Calculated properties

pseudomorphic Al0.25Ga0.75N/GaN(0001), N atom (bonded to 4 Ga at 1.92 to 1.97 Å; 3.2 Å from the defect's centre; 3.5 Å into the GaN from the interface at the N face (000-1) of GaN) at an N vacancy (charge -1; 3.6 Å into the GaN from the interface at the N face (000-1) of GaN) in a stack / PBEsol ΔSCF on HSE06 geometries (remark: atoms' shifts narrowly missed their lab check; one small model of the interface; the alloy is an ordered stand-in) / N 1s CLS vs. the mean BE in the defect-free GaN interior -0.58 eV / initial-state component of the N 1s binding-energy shift, referenced to the average peak position inside the pristine GaN -0.46 eV / N 1s final-state shift vs. the average peak position in the interior of the pristine GaN -0.12 eV
molybdenum [Im-3m, No. 229], Al-S pair (Al on Mo's site and S on Mo's site), 108-site supercell, pair separation 3.07 Å, lattice-site separation 3.15 Å, 4 common host neighbors / r2SCAN (remark: this method missed its lab check on indium's pairs in Cu and Ag; may not be converged with the k-mesh) / pair binding energy (positive when binding is favorable) -0.126 eV
HfZrO4 [Pc], Rh on Hf's site, polar orthorhombic phase, Hf and Zr in alternate (001) planes, charge -2, spin 1/2, about C1 symmetry, nucleus: Hf with 7 O at 2.07 to 2.24 Å, 3.55 Å from the atom with the most spin / HSE06 (remark: hardly checked against measurements for such a metal; the isotropic part lacks core polarization) / ¹⁷⁷Hf isotropic hyperfine parameter a_iso -1.10 MHz / axial part (A∥ − A_iso)/2 of the ¹⁷⁷Hf hyperfine tensor 0.20 MHz
planar-constrained hexagonal h-ZnO with 25% of the cations replaced by Ca, wz (0001) in-plane lattice, ε∥ = 0%, 1 SQS, Zn36Ca12O48 / LDA (remark: not checked against measurements) / energy relative to the wurtzite film 171.0 meV per formula unit
bare Rh(111), band of the Rh-C stretch of CH3 bonded to Al and Rh (one mode per cell) at the reacting site after the step AlMe3 → AlMe2* + Me*, 1.0 nm² cell / r2SCAN+rVV10 (remark: such values missed their lab check in r2SCAN+rVV10; the product may have lower forms) / harmonic wavenumber 428 cm-1 / harmonic wavenumber after deuteration (H → D) 392 cm-1
InGaZnO4 [P2/m], N on O's site next to interstitial H, with its cations ordered, on the O site with 2 Ga + 2 Zn neighbours at a mean 2.03 Å, net spin 1 μB at charge +3 and 0 μB at charge +2, in a metastable form at charge +2 / HISS (remark: one charge is never the lowest (negative U); the pair isn't bound at some charges; such values missed their lab check) / E(q = +3, Req of q = +2) − E(q = +3, Req of q = +3) 1.49 eV / electron–phonon coupling strength (Huang–Rhys factor) in charge state +3, from the geometry of charge state +2 51 / effective phonon energy at charge +3, +3/+2 configuration coordinate 26 meV / E(q = +2, Req of q = +3) − E(q = +2, Req of q = +2) 1.66 eV / electron–phonon coupling strength (Huang–Rhys factor) in charge state +2, from the geometry of charge state +3 44 / effective phonon energy at charge +2, +3/+2 configuration coordinate 35 meV
isolated Sb adatom on H-covered Ru(0001) (1 ML H, fcc sites) / transition-state theory on r2SCAN+rVV10 (remark: this method missed its lab check on barriers; the prefactor is assumed, and may be tenfold off) / single-path hopping rate in the most favourable direction at 25 °C 3.9e-05 s⁻¹ / single-path hopping rate in the most favourable direction at 100 °C 0.14 s⁻¹ / single-path hopping rate in the most favourable direction at 250 °C 1700 s⁻¹ / single-path hopping rate in the most favourable direction at 400 °C 340000 s⁻¹
amorphous In-Ga oxide (In:Ga = 2:1), In atom (bonded to 5 O; 3.49 Å from the defect) at an O vacancy holding one H (charge -1; as H on metal; the missing O was bonded to 2 In and 1 Ga; nearest metals Ga at 1.6 Å, In at 1.9 Å, In at 2.4 Å, In at 3.1 Å and Ga at 3.1 Å) / HSE06 on r2SCAN geometries (remark: such values missed their lab check, which had only other elements; a learned potential made the glass; metals trap two of the electrons, and in HSE06 such forms are almost never as stable as charge +1) / ¹¹⁵In quadrupole coupling C_Q (eQV_zz/h) 233 MHz
clean (110) surface of tungsten, one impact of a neutral 25 eV Kr atom, normally incident, aimed 0.87 Å from a top-layer W atom and 0.84 Å from one 2.1 Å deep, substrate temperature 0 K, depths relative to the highest substrate atom, negative above it / r2SCAN molecular dynamics (remark: one trajectory, not a mean) / projectile depth in the 1.3 fs snapshot -4.30 Å / projectile depth in the 9.8 fs snapshot -3.65 Å / projectile depth in the 18.4 fs snapshot -3.00 Å / projectile depth in the 27 fs snapshot -2.35 Å / projectile depth in the 36.2 fs snapshot -1.71 Å / projectile depth in the 42.9 fs snapshot -1.36 Å
O vacancy with added 2 F near the interface of SiO2 on the polar faces of 4H-SiC, 3.1 Å into the amorphous SiO2 from interface 1, the Si face (0001) of 4H-SiC against SiO2 / HSE06 (remark: one site in one model; its depth differs with its charge) / net spin moment of the cell at charge 0 0.00 μB
bixbyite indium oxide [Ia-3, No. 206], selenium at the oxygen position, spin-polarized, total moment 1 μB at charge state +3 and 0 μB at charge state +2, not the lowest-energy structure but a metastable one at charge state +2 / HISS (remark: it has rearranged away from the named sites; one charge is never the lowest (negative U); this method missed its lab check) / charge-state transition level (3+/2+) referenced to the VBM 1.46 eV / charge-state transition level (3+/2+) under the CBM 2.09 eV
bare NiAl(110) surface, ordered monolayer of the amine C4H11N (R-NH2 → RNH2*, R = butyl), 4.33 molecules/nm², 1 per cell / rev-vdW-DF2 / number of gauche dihedrals in the tail chains 0 per cell / average number of bonds between adsorbate and surface, Nb 1 per molecule / adsorbate–substrate bond distance r(N–Al) 2.13 Å
amorphous InGaO_x (In/Ga = 3/1), O atom (bonded to 4 In; 3.90 Å from the defect) at an O vacancy holding two H (charge +2; as one H on metal and a hydroxyl; the missing O was bonded to 3 In and 1 Ga; nearest metals In at 2.1 Å, Ga at 2.2 Å, In at 2.2 Å, In at 2.5 Å and In at 3.4 Å) / HSE06 on r2SCAN geometries (remark: such values missed their lab check; a learned potential made the glass) / nuclear quadrupole coupling constant C_Q of ¹⁷O -1.50 MHz
clean surface of Al2O3 in the amorphous phase, Cl atom (bonded to Al, and to Al of the surface; Cl-Al 2.28 Å, Cl-surface Al 2.29 Å) of intact adsorbed AlCl3, surface coverage 0.90 nm⁻² / r2SCAN ΔSCF on r2SCAN+rVV10 geometries (remark: not checked against measurements; one small patch, and a learned potential made the glass; partly dissociated, with a bond stretched by over 18%; a bond of the surface opens) / Cl 2p3/2 XPS chemical shift referenced to the Cl atom bonded to Al in the free AlCl3 molecule -0.46 eV / initial-state contribution to the chlorine 2p3/2 chemical shift from chlorine bonded to aluminum in AlCl3 vapour 0.58 eV / final-state relaxation contribution to the Cl 2p3/2 chemical shift from chlorine bonded to aluminum in the free AlCl3 molecule -1.04 eV
layered hexagonal GaN co-doped with 8.33 cat% Ca and 8.33 cat% Ti, held flat, wz (0001) in-plane lattice, ε∥ = +2%, 1 SQS, Ga40Ca4Ti4N48 / PBEsol (remark: not checked against measurements) / energy relative to the wurtzite film 334.8 meV per formula unit
hydroxylated (0001) surface of wurtzite ZnO with 5.6 bridging OH groups per nm², C atom (in C10H14InO4; bonded to O and 2 C; one of 4 alike) of the adsorbed product of the step O-H* + In(acac)3 → O-In(acac)2* + Hacac, surface coverage 0.92 nm⁻² / r2SCAN+rVV10 (remark: the slab has an unscreened polarization field; the product may have lower forms) / C–O bond length 1.27 Å / minimum C–C bond length 1.41 Å / largest bond length d(C–C) 1.50 Å / height relative to the topmost heavy atom of the surface before adsorption 2.5 Å